## amorphous SiO_x (x = 1.75) in a supercell of composition Si40O70, reaction Si-Si + HBr → Si-Br + H-Si of one molecule with one Si-Si bond, pre-reaction complex at a typical Si–Si site, d = 2.32 Å, attacked Si coordinated by 3 O and 1 Si, leaving Si by 2 O and 2 Si making 106°, 106° and 117° with the bond
r2SCAN+rVV10 results
remark: the glass is a bond-switching model
net atomic charge on the attacked Si (Bader): 2.33 e
AIM charge on the departing silicon atom: 1.98 e
net atomic charge of the molecule's Br from Bader analysis: -0.14 e
QTAIM charge of the transferred H atom: 0.19 e

## Si40O40N18C10H14 model of amorphous SiOCN with 11 at.% hydrogen, reaction Si-C + CH3OH → Si-OCH3 + H-C of one molecule with one Si-C bond, at one 1.88 Å bond picked as typical, with the attacked Si bonded to 2 O, 1 N and 1 C, and the leaving C to 2 H and 2 Si at angles of 106°, 106° and 129° to the bond, in the product
r2SCAN+rVV10 results
remark: the glass is a bond-switching model
net atomic charge on the attacked Si (Bader): 3.21 e
AIM charge on the departing carbon atom: -0.76 e
net atomic charge of the molecule's O from Bader analysis: -1.40 e
QTAIM charge of the transferred H atom: 0.07 e

## silicon-rich hydrogenated amorphous silicon nitride (SiN:H) with 13% H (modelled as Si52N56H16), reaction Si-Si + HCl → Si-Cl + H-Si of one molecule with one Si-Si bond, at one 2.43 Å bond picked for a low transition state, with the attacked Si bonded to 1 H, 2 N and 1 Si, and the leaving Si to 3 N and 1 Si at angles of 91°, 98° and 145° to the bond, at the transition state
r2SCAN+rVV10 results
remark: the glass is a bond-switching model
net atomic charge on the attacked Si (Bader): 2.63 e
AIM charge on the departing silicon atom: 2.64 e
net atomic charge of the molecule's Cl from Bader analysis: -0.60 e
QTAIM charge of the transferred H atom: -0.33 e

## amorphous SiC:H with a hydrogen content of 42 at.% (simulation cell Si40C44H60), reaction Si-Si + HBr → Si-Br + H-Si of one molecule with one Si-Si bond, at one 2.39 Å bond picked for a low transition state, for a low product and as typical, with the attacked Si bonded to 2 C and 2 Si, and the leaving Si to 1 H, 2 C and 1 Si at angles of 98°, 116° and 116° to the bond, with the molecule beside it, before it reacts
r2SCAN+rVV10 results
remark: the glass is a bond-switching model
net atomic charge on the attacked Si (Bader): 1.58 e
AIM charge on the departing silicon atom: 1.99 e
net atomic charge of the molecule's Br from Bader analysis: -0.29 e
QTAIM charge of the transferred H atom: 0.22 e

## amorphous SiOₓ with x = 1.5 (modelled as Si44O66), reaction Si-Si + H2 → Si-H + H-Si of one molecule with one Si-Si bond, at one 2.41 Å bond picked as typical, with the attacked Si bonded to 4 Si, and the leaving Si to 2 O and 2 Si at angles of 102°, 110° and 118° to the bond, at the transition state
r2SCAN+rVV10 results
remark: the glass is a bond-switching model; other bonds change too
net atomic charge on the attacked Si (Bader): 0.40 e
AIM charge on the departing silicon atom: 2.24 e
Bader charge of the molecule-derived attacking H: -0.48 e
QTAIM charge of the transferred H atom: -0.46 e